Q: What does TASK give for N_O with added F near the a-Al2O3/a-InGaZnO4 interface (6.5 angstroms inside the InGaZnO4 (amorphous) from interface 1) (remark: one site in one model; a metastable level in HSE06; the glass itself may hold the carrier; includes a wider rearrangement of the stack; the same calculation in HSE06 missed its lab check)?
A: The (0/-1) charge transition level above the VBM of amorphous InGaZnO4 is 1.63 eV.

Task: estimate the DFT-HSE06 result for V_O with added N near the a-SiO2/a-InGaZnO4 interface (model 2) (2.3 angstroms inside the InGaZnO4 (amorphous) from interface 1) (remark: one site in one model; a metastable level; the glass itself may hold the carrier; this method missed its lab check).
Answer: (0/-1) charge transition level above the VBM of amorphous InGaZnO4 1.82 eV